Calculated properties

Within PBEsol ΔSCF on HSE06 geometries, a Ge atom (bonded to 3 Si at 2.38 to 2.42 Å and 1 Ge at 2.43 Å; 3.8 Å from the defect's centre; 0.7 Å into the Si0.5Ge0.5 from the interface) at a Ge vacancy (charge -1; spin moment 1 μB; 3.5 Å into the Si0.5Ge0.5 from the interface) in a stack of Si0.5Ge0.5 biaxially strained to match the underlying Si(001) substrate (remark: atoms' shifts narrowly missed their lab check; one small model of the interface) is found to have a Ge 2p chemical shift due to initial-state effects, relative to the same atom in the defect-free system of -0.24 eV and a final-state component of the Ge 2p CLS vs. the same atom in the defect-free cell of -0.06 eV.